According to DFT (PBEsol), Mn substituting for Cu (site 2 of 2) in Y2Cu2Te [P-6m2] (12.5% Mn) (remark: doubtful) has a net spin moment of the cell of 3.08 μB.
According to PET-OMAD-S (machine-learned potential), a (110) slab of monoclinic Pb3Se2Te [P2/m, no. 10] (film thickness 11.4 Å) has a surface energy of 0.42 J/m².
According to DFT (PBEsol), a neutral Pt-site vacancy (VPt) (12-fold site) in triclinic CaPt5Sb [P-1, no. 2] (42-atom supercell) has a mean outward shift of the defect site's first shell of neighbours of -0.038 Å and a largest shift of a host atom of 0.248 Å.
According to PET-MAD-S 1.6 (machine-learned potential), a neutral Ga-on-Mg antisite (GaMg) in rhombohedral Mg6Ga5N [R-3c, no. 167] (pure-element reservoirs, 24-atom supercell) has a defect formation energy of 1.06 eV.
According to DFT (r2SCAN), a (110) slab of cubic ordered LaIn0.5Ga0.5 [Fm-3m, no. 225] (film thickness 8.1 Å) has a surface energy of 0.90 J/m².
According to hybrid DFT (HSE06), a (110) slab of orthorhombic TiMoGe4 [F222, no. 22] (film thickness 8.5 Å) (remark: doubtful) has a calculated band gap of 0.22 eV.
At the hybrid DFT (HSE06) level, a neutral Pd vacancy (site 1 of 2) in Nb12Pd3In [Pmmm] (32-atom cell, from the pure elements) (remark: doubtful: it includes the strain energy of another functional's geometry) shows a defect formation energy of 4.27 eV.
At the BEEF-vdW level, a 2D sheet of rhombohedral SrGe2P2 [R-3m, no. 166] (1 monolayer) shows an ionization potential of 4.80 eV.